Calculated properties

compound  symmetry  functional  average interband contribution to Im(ε) in the 800–2500 nm range
Sn₃AsP₂  I4/mmm, No. 139  r²SCAN  2.3
NiCu₃  Imm2, No. 44  r²SCAN  33
LaPd₂Si  Pnma, No. 62  r²SCAN  29
LiSmGe₂  Pnma, No. 62  r²SCAN  18
Y₄Rh₃Au  P4/mmm, No. 123  r²SCAN  31
ordered Hf₀.₅Zr₀.₅As₀.₅P₀.₅  P6₃mc, No. 186  r²SCAN  34
PdPt₁₂Cu₃  P4/mmm, No. 123  r²SCAN  66
Ca4Pt3Cu  Pmm2  r²SCAN  18
Ni2RhPtGe2  P4mm  r²SCAN  25
SrCu₂As₂  P4/nmm, No. 129  r²SCAN  17
Y₂ZrPt₉  P4/mmm, No. 123  r²SCAN  15
CaPt6Al12  R-3m  r²SCAN  25